Relaxed structures from a DFT study of interstitial In near the interface of amorphous Al2O3 on amorphous InGa3Zn2O8

They can include metastable forms and reference structures, such as a clean host or a free molecule. Learned potentials proposed many of the starting structures, and made any amorphous part.

A periodic cell (Al104Ga60In21O316Zn40, charge +1), relaxed in HSE06:
541
Lattice="11 11 0 -11 11 0 0 0 25.3497" pbc="T T T"
O -3.121 9.364 0.229
O 7.858 9.358 0.19
Ga -2.639 14.932 0.211
Ga -2.667 3.936 0.277
O 0.284 9.907 0.289
O 0.263 20.905 0.255
In 2.52 3.892 0.412
In 2.526 14.907 0.396
O 5.573 7.179 0.599
Zn 7.507 11.287 0.625
O -5.368 7.203 0.748
Zn -3.428 11.309 0.703
Zn -7.411 11.671 0.674
Zn 3.588 11.693 0.673
Ga -1.408 9.081 0.933
Ga -5.46 16.233 0.925
Ga 5.533 16.249 0.93
Ga -1.425 20.079 0.91
Ga 3.446 7.328 0.976
Ga 3.411 18.345 0.981
O -2.032 5.487 1.125
O 3.684 5.458 1.119
O -2.062 16.488 1.123
O 3.681 16.48 1.103
In -0.003 6.194 1.248
O 1.526 7.725 1.183
O -5.177 14.188 1.195
O 5.806 14.186 1.182
In -0.032 17.184 1.216
O 1.492 18.718 1.16
O -2.01 2.849 1.61
O -2.025 13.857 1.595
O 0.349 0.991 1.737
Zn -0.062 2.876 1.683
O -7.72 10.104 1.728
O 3.294 10.12 1.72
O 0.357 12 1.739
O -8.009 13.297 1.66
O 2.981 13.319 1.662
Zn -0.078 13.881 1.657
Zn -9.567 9.697 1.866
Zn 1.453 9.703 1.895
O -2.003 10.539 2.14
O 8.982 10.536 2.107
O 6.283 11.35 2.148
O -4.699 11.339 2.179
O 0.774 4.478 2.323
O -1.116 7.787 2.325
O 0.747 15.481 2.323
O -1.126 18.786 2.303
Ga -4.929 13.081 2.602
Ga 6.049 13.087 2.595
O -7.075 7.816 2.741
O 3.962 7.825 2.723
O -4.992 16.529 2.744
O -5.002 5.499 2.764
Zn -2.685 6.39 2.774
Zn -2.693 17.397 2.769
O 7.252 8.011 3.023
O -3.734 7.986 3.102
Ga -0.694 11.378 3.134
Ga 10.278 11.372 3.122
Zn -2.3 3.624 3.315
Ga -5.38 7.283 3.266
Ga 5.633 7.295 3.301
Zn -2.318 14.655 3.286
Ga -7.143 9.86 3.437
Ga 3.87 9.89 3.427
In 7.3 10.014 3.426
Ga -8.144 13.01 3.44
Ga 2.831 13.026 3.444
In -3.698 9.994 3.464
O 0.389 9.836 3.591
O 0.373 20.834 3.566
O -6.321 13.533 3.836
O 4.662 13.534 3.844
O 0.984 6.733 3.851
Ga -0.263 8.072 3.949
O -3.708 13.412 3.948
O 7.273 13.407 3.94
Zn -6.191 15.563 3.865
Zn 4.794 15.57 3.897
O 0.979 17.729 3.859
Ga -0.27 19.066 3.924
Ga 1.3 4.83 4.054
O -8.112 11.35 4.116
O 2.874 11.36 4.108
Ga 1.267 15.824 4.058
O -0.999 1.846 4.252
O -2.298 5.214 4.303
Zn 2.835 7.143 4.268
O -0.98 12.824 4.28
O -2.312 16.223 4.308
Zn 2.828 18.125 4.304
O -5.57 9.746 4.367
O 5.441 9.783 4.359
O 1.789 2.96 4.542
O 3.143 5.215 4.63
O 1.758 13.953 4.563
O 3.114 16.191 4.658
O -2.355 10.646 4.942
O 8.642 10.668 4.913
O -8.035 8.914 5.006
O 2.988 8.923 4.978
O -5.873 7.201 5.101
O 5.17 7.233 5.11
Zn -9.391 10.337 5.078
Zn 1.629 10.332 5.108
Ga -2.664 12.489 5.219
Ga 8.316 12.5 5.215
Ga -5.476 13.439 5.536
Ga 5.496 13.443 5.547
O -0.939 7.989 5.617
O -5.071 15.249 5.582
O 5.924 15.247 5.602
O -0.972 18.985 5.58
Zn -0.289 2.923 5.824
O 0.555 4.702 5.787
O 0.534 15.704 5.8
Ga -6.372 8.833 5.937
Ga 4.649 8.87 5.924
Zn -0.288 13.921 5.856
O -4.325 12.139 6.123
In -3.177 4.965 6.214
O 6.667 12.173 6.152
In -3.177 15.943 6.23
Zn 4.83 5.849 6.34
Zn 4.838 16.851 6.388
O -2.222 2.838 6.491
In 2.47 3.828 6.473
O -2.211 13.826 6.505
In 2.458 14.868 6.485
Zn -0.223 6.317 6.59
Zn -0.243 17.338 6.58
In -1.866 9.526 6.683
In 9.118 9.537 6.655
O 0.641 10.272 6.708
O -6.917 13.416 6.704
O 4.054 13.435 6.719
O 0.592 21.275 6.656
O -6.431 10.413 6.973
O 4.552 10.452 6.969
O 7.074 9.164 7.136
O -3.877 9.137 7.23
O 0.973 2.467 7.371
Ga -4.665 10.78 7.363
Ga 6.324 10.812 7.387
O 1.387 18.028 7.441
O -1.779 5.689 7.47
O 1.371 7.04 7.465
O 0.971 13.511 7.463
O -1.791 16.712 7.483
O -4.667 5.993 7.626
O -4.666 17.028 7.59
O 3.675 5.049 7.671
O -6.734 8.023 7.739
O 4.237 8.048 7.693
Zn -9.492 11.588 7.719
O 3.666 16.058 7.726
Ga 0.898 19.727 7.714
Ga 0.904 8.732 7.788
Zn 1.478 11.628 7.751
O -2.095 11.216 8.049
O 8.817 11.204 8.064
O -0.864 19.7 8.323
O -0.859 8.767 8.423
Ga -6.527 12.882 8.412
Ga 4.428 12.894 8.426
In -2.946 13.146 8.491
In 8.014 13.183 8.463
Zn 2.946 6.686 8.623
Ga -7.109 9.759 8.649
Ga 3.867 9.763 8.625
Zn 2.955 17.726 8.634
In 6.193 7.832 8.655
O -4.864 12.108 8.697
O 6.1 12.134 8.722
In -4.789 7.782 8.771
O -7.839 11.711 8.84
O -8.929 9.469 8.87
O 3.128 11.708 8.851
O -3.883 14.956 8.857
Ga -5.558 15.816 8.855
Ga 5.437 15.801 8.914
O -3.893 3.961 9.023
O 2.079 9.423 8.976
Ga 0.326 2.711 9.119
Zn -2.214 5.086 9.236
Ga 0.362 13.711 9.228
Zn -2.177 16.002 9.2
O 0.273 0.846 9.524
O -1.376 3.171 9.523
O -5.5 9.638 9.624
O 5.468 9.662 9.609
O -1.351 14.169 9.587
O -6.505 14.275 9.618
O 0.281 11.833 9.652
O 4.486 14.254 9.657
O 1.567 3.885 9.793
O 4.824 6.293 9.842
Ga -1.388 10.905 9.762
Ga 9.604 10.956 9.759
Ga -1.432 18.884 9.844
O -6.128 6.27 9.931
O -3.176 7.166 9.943
Ga -1.467 7.806 9.854
O 1.616 14.83 9.99
O -3.224 18.528 9.964
O -0.829 6.169 10.331
Zn -9.101 11.021 10.296
O -0.786 17.19 10.265
Zn 1.955 11.05 10.357
O -2.764 11.951 10.524
O 8.191 11.982 10.538
Zn -4.692 11.19 10.574
Zn 6.256 11.22 10.603
Ga 3.052 3.239 10.74
O 2.269 6.829 10.672
O 2.3 17.956 10.699
O -1.074 20.455 10.829
O -1.226 9.401 10.902
Ga 3.16 14.252 10.911
In 0.804 5.3 11.175
In 1 16.426 11.191
O -8.014 9.829 11.295
O 2.963 9.83 11.387
O -8.575 12.688 11.475
Ga 4.164 6.26 11.588
O 2.499 12.672 11.59
In -1.895 2.498 11.686
Zn -3.241 6.218 11.749
Ga 4.328 17.406 11.711
Zn 7.315 7.481 11.844
In -1.912 13.507 11.791
Ga 2.202 8.291 11.858
O -3.14 15.198 11.922
O 3.277 4.601 11.976
O -5.668 11.999 12.034
Ga 2.179 19.383 11.972
O -0.051 3.35 12.1
O 3.555 15.645 12.082
O -2.797 4.377 12.183
O 5.407 11.862 12.23
O -0.363 14.999 12.192
O 5.9 6.239 12.342
In -1.688 16.771 12.309
O -0.597 0.638 12.375
O -4.992 6.866 12.393
Zn -7.313 11.171 12.502
Zn 3.73 11.068 12.646
Ga 1.026 1.462 12.727
Ga -1.181 8.997 12.718
O -0.592 12.123 12.734
Ga -1.03 20.772 12.74
O 8.109 8.934 12.836
O 3.531 7.496 12.912
O -2.557 7.783 12.921
O 0.6 8.234 12.866
Ga 1.183 12.411 12.923
O -7.497 7.553 12.993
O 0.587 19.53 13.022
Al -4.269 15.876 13.07
O 0.693 5.537 13.245
O 0.775 16.842 13.303
Ga -4.797 12.861 13.383
Ga -4.314 8.221 13.487
O -8.992 11.055 13.516
O -2.985 12.751 13.508
O -5.379 14.597 13.483
Zn 3.794 4.117 13.746
O 2.041 10.99 13.676
O 8.21 12.978 13.747
O 6.109 14.417 13.724
Al 0.116 3.988 13.824
O -4.479 9.999 13.751
Ga 6.286 12.492 13.754
Zn 4.329 15.095 13.783
Al -3.171 4.011 13.881
O 1.378 13.86 13.955
Al 0.271 15.24 13.964
O 1.259 2.66 14.073
Al 0.726 6.998 14.166
O -1.274 10.022 14.233
Al 0.679 18.273 14.329
Ga 7.174 9.043 14.393
O 6.493 10.699 14.498
Ga -1.607 11.908 14.488
O -1.459 4.063 14.624
O 9.721 10.222 14.578
O -3.713 16.62 14.648
Al 3.772 7.551 14.72
O -1.34 15.396 14.707
O -3.522 5.561 14.846
Al -7.236 7.577 14.803
O 4.2 5.761 14.984
Ga 9.309 12.004 14.986
O 4.231 16.771 14.97
O -0.675 7.295 15.143
O -5.176 7.653 15.114
O 5.76 7.809 15.115
O -7.551 9.364 15.103
Al -8.957 10.478 15.146
O -5.458 12.394 15.109
O 2.092 6.835 15.206
O 3.37 9.273 15.187
Al -4.511 10.85 15.263
Al -2.046 16.92 15.324
O 2.104 17.959 15.294
O -0.839 18.308 15.287
Al 2.047 10.493 15.361
O 3.244 3.461 15.527
O 5.444 12.613 15.5
O 3.324 14.534 15.524
Al -5.128 5.885 15.682
Al 5.824 5.929 15.694
Al -2.201 6.517 15.677
Al -1.038 9.013 15.678
O -0.579 12.996 15.705
O 0.989 15.437 15.738
Al 1.566 13.676 15.775
Al 2.603 16.262 15.808
Al 1.492 2.523 15.854
O 0.82 4.319 15.853
Al 2.521 5.195 15.883
O -2.899 11.263 15.914
O -0.424 1.975 16.041
O 8.087 8.626 15.997
Al -1.111 20.039 16.01
O 0.725 20.576 15.998
O -2.637 8.259 16.071
O 0.569 9.709 16.109
O -8.703 11.953 16.074
O 2.229 12.081 16.103
Al -6.201 13.728 16.145
Al 6.358 11.294 16.247
O 8.159 11.47 16.332
Al -1.05 3.725 16.413
Al 4.73 13.917 16.409
Al -1.407 14.456 16.372
O -5.202 9.84 16.516
O -5.255 15.206 16.478
O 5.809 15.299 16.627
Al -4.298 8.294 16.745
Al -6.861 9.391 16.746
O -2.758 3.074 16.933
Al 6.567 8.264 16.906
Al 4.016 9.278 16.861
O 5.646 9.829 16.89
O -3.064 13.792 16.906
O -2.146 16.122 16.904
O -1.863 5.333 16.96
O -6.866 7.679 17.026
O 4.099 7.584 17.137
O -4.179 6.468 17.193
O -4.329 17.445 17.209
Al -3.58 4.587 17.349
Al -3.75 15.383 17.374
O 2.791 10.246 17.54
Al -3.006 12.136 17.459
O 2.601 5.311 17.626
O -6.611 12.954 17.646
O 2.715 16.378 17.579
O -8.053 10.188 17.651
Al 8.118 12.536 17.719
Al 1.191 20.62 17.736
O 1.649 2.599 17.794
O 1.477 13.705 17.77
Al 1.062 9.644 17.869
Al -8.235 12.029 17.908
O 4.132 13.199 17.865
Al 2.63 12.1 17.964
O 6.462 12.088 18.022
O -0.791 20.162 18.04
O -0.879 14.406 18.145
O -0.536 3.562 18.245
Al 2.891 6.956 18.223
Al 2.957 18.042 18.155
O 1.439 18.953 18.225
O 1.478 7.982 18.289
Al 1.269 4.363 18.424
O -0.666 9.151 18.414
O -4.413 11.594 18.364
Al 1.427 15.423 18.37
Al 0.054 1.862 18.538
O -4.027 8.598 18.479
O -1.606 11.818 18.496
O 0.192 16.656 18.527
O 6.959 8.483 18.62
O -10.047 11.211 18.553
O 0.937 11.316 18.608
Al -0.088 12.884 18.581
O 0.242 5.79 18.718
O 9.458 11.991 18.687
Al -1.476 15.994 18.919
Al -0.183 18.383 18.926
Al -1.43 5.128 19.006
Al -3.647 6.9 18.971
Al -3.674 17.755 18.961
O -1.914 17.803 19.045
O -3.373 4.806 19.096
Al -0.168 7.493 19.083
O -3.487 15.779 19.086
O -1.918 6.902 19.186
Al -5.793 12.552 19.207
Al 5.153 12.612 19.227
Al 9.556 10.317 19.331
Al -4.543 10.077 19.424
Al -1.495 10.31 19.451
O 4.65 9.26 19.631
O -6.182 9.348 19.665
O -7.524 11.932 19.655
O 3.392 11.874 19.704
O 3.508 6.738 19.845
Al 6.386 9.762 19.758
O 3.533 17.834 19.788
O 1.978 4.233 20.124
O -4.959 6.448 20.079
O -4.967 13.891 20.142
O 2.025 15.294 20.088
O 0.617 1.895 20.245
O 6.027 6.423 20.157
O 8.079 10.182 20.224
O 6.041 13.902 20.208
O -2.99 10.109 20.3
O 0.527 12.99 20.27
Al -9.908 11.143 20.453
Al 1.032 11.23 20.505
O 5.836 11.431 20.451
Al -4.803 15.673 20.549
Al 6.242 15.698 20.528
Al 4.896 7.755 20.642
O -8.792 9.743 20.589
O 2.048 9.724 20.589
O -5.24 11.459 20.648
O 0.276 18.467 20.636
O -1.12 4.725 20.719
Al -6.005 7.836 20.652
Al 3.726 10.385 20.66
Al -7.116 10.481 20.681
O -1.139 15.686 20.66
O 0.229 7.489 20.812
O -0.444 21.303 20.756
Al 3.008 5.458 20.907
O -0.54 10.48 20.875
Al 3.051 16.55 20.869
Al 1.416 3 21.28
Al 1.413 14.082 21.256
O 4.443 4.555 21.421
O 6.356 8.765 21.365
O 4.473 15.649 21.419
Al 6.685 12.717 21.517
Al -4.348 12.798 21.483
Al 0.118 16.829 21.531
Al 1.807 19.155 21.522
Al 0.138 5.799 21.603
Al 1.762 8.159 21.591
O -4.663 8.557 21.642
O -7.324 8.187 21.893
O 3.639 8.272 21.889
Al -3.309 9.546 21.943
Al 7.742 9.686 21.909
O 8.35 13.399 21.95
O 1.872 17.277 21.945
O -3.733 4.922 22.043
O 1.888 6.251 22.001
O -2.671 13.329 21.97
O -3.734 15.849 22.026
Al -2.074 4.238 22.129
Al -2.052 15.194 22.127
O -9.9 11.412 22.256
O 1.11 11.459 22.291
O -8.216 13.418 22.282
O 2.784 13.494 22.256
O 0.527 3.968 22.416
O 3.988 10.955 22.427
O 0.504 15.027 22.39
O -7 10.909 22.498
Al -0.289 10.218 22.637
Al -0.278 21.217 22.583
O -1.804 9.033 22.741
O 7.085 11.159 22.736
Al -6.773 14.346 22.683
Al 4.247 14.407 22.657
O -1.153 17.061 22.738
O -1.815 20.116 22.74
O 5.707 13.44 22.845
O -1.133 5.938 22.882
O -3.808 11.086 22.874
O -5.286 13.421 22.859
Al -8.432 11.792 23.049
Al 2.585 11.867 23.039
O 0.887 19.841 23.018
O 0.905 8.876 23.078
O 5.114 6.468 23.239
Al -4.348 16.777 23.408
Al -4.358 5.801 23.45
O -5.931 6.41 23.49
Al -6.708 7.937 23.494
Al 4.269 7.938 23.478
Al -5.537 10.815 23.537
Al 5.44 10.841 23.473
Al -2.48 12.355 23.462
Al -1.671 18.501 23.524
Al -1.664 7.454 23.573
Al 8.756 12.748 23.559
O -1.672 3.592 23.939
O -0.976 11.485 23.897
O 10.066 11.575 23.881
O -1.679 14.781 23.925
O -3.343 7.128 24.043
O 5.485 9.158 24.045
O -3.355 18.144 23.964
Al 0.097 3.986 24.08
Al 0.084 14.977 24.062
O -5.535 9.158 24.161
O -6.875 14.495 24.431
O 4.122 14.491 24.418
O 2.961 8.026 24.634
O -8.046 8.055 24.635
O -8.85 11.545 24.698
O 2.163 11.573 24.689
O -4.282 4.612 24.827
Al 1.131 8.409 24.803
Al -5.228 13.583 24.777
Al 5.76 13.576 24.756
O -4.313 15.613 24.805
Al 1.117 19.404 24.763
O -5.83 11.866 24.914
O 5.164 11.851 24.889
O -3.412 12.916 24.866
O 7.571 12.929 24.867
O 0.971 5.173 25.009
O -0.643 7.707 24.999
Al 6.647 8.206 25.006
O 0.969 16.16 24.998
O -0.667 18.712 24.968
O 0.596 2.622 25.089
Al -4.344 8.203 25.076
O 0.562 13.605 25.062
Al 0.453 0.766 25.232
Al 0.456 11.765 25.228
